| formula | case | theory | remark | isotropic ²⁹Si hyperfine coupling a [MHz] | axial ²⁹Si hyperfine coupling b (A∥ = a + 2b) [MHz] |
|---|---|---|---|---|---|
| Si | C(i) center, charge +1, spin 1/2, about C2v symmetry, nucleus: Si with 4 Si at 2.35 to 2.36 Å, 7.02 Å from the atom with the most spin, mean of 4 alike | r2SCAN on HSE06 geometries | the isotropic part lacks core polarization | -4.10 | -0.80 |